DFT results

| formula | symmetry | case | theory | remark | surface energy [J/m2] |
|---|---|---|---|---|---|
| europium(II) thiosilicate (Eu2SiS4) | P21/m, No. 11 | (10-1) face | r2SCAN meta-GGA | - | 0.36 |
| Zn2InSb5 (010) | Cm, No. 8 | - | RPBE | perhaps lowered by a distortion | 0.04 |
| Zr5TaC6 (131) | C2/m, No. 12 | - | r2SCAN meta-GGA | - | 1.65 |
| SrRhSi2 (100) | P21/m, No. 11 | - | r2SCAN meta-GGA | - | 0.96 |